Simulation summary

MS-B86bl gives a neutral vacancy on the Th sublattice (next to 1 N and 3 O) in trigonal Th2NAsO in P3m1, no. 156 (calculated in a cell of 30 atoms) a theoretical widest gap near the Fermi level of 0.900 eV and a theoretical gap between filled and empty levels of 0.900 eV.